Computed values

1. w-AlN, vacancy-silicon pair (Vac_Al–Si_Al), charge -1, spin 1/2, about C1 symmetry, nucleus: Al with 4 N at 1.87 to 1.90 Å, 1.87 Å from the atom with the most spin, the higher in isotropic coupling's size of 2 such: HSE (remark: the isotropic part lacks core polarization) ²⁷Al principal hyperfine constant A_ii (smallest in magnitude) -27.0 MHz, intermediate-magnitude principal value of the ²⁷Al hyperfine tensor -30.0 MHz, ²⁷Al principal hyperfine constant A_ii (largest in magnitude) -30.5 MHz
2. alpha-Al2O3, hydrogen-zirconium pair (H_i–Zr_Al), charge -2, spin 1, about C3 symmetry, nucleus: Al with 1 H at 1.61 Å and 6 O at 1.88 to 2.15 Å, 3.4 Å from the atom with the most spin: HSE (remark: the isotropic part lacks core polarization) ²⁷Al principal hyperfine constant A_ii (smallest in magnitude) -5.48 MHz, intermediate-magnitude principal value of the ²⁷Al hyperfine tensor -5.48 MHz, ²⁷Al principal hyperfine constant A_ii (largest in magnitude) -5.70 MHz